[DFT (PBEsol)] orthorhombic WRuO4 (space group Cmmm), N_O (next to 2 Ru and 1 W), doped at 1 in 16, biaxially strained by -2% in the (010) plane (tetragonal {110}) (remark: doubtful: it includes the strain energy of another functional's geometry): energy of substitution = 2.08 eV
[DFT (PBEsol)] L10 NiPd: polycrystalline longitudinal sound velocity = 5.431 km s⁻¹, isotropic aggregate VS = 2.760 km s⁻¹, θD^el = 395.5 K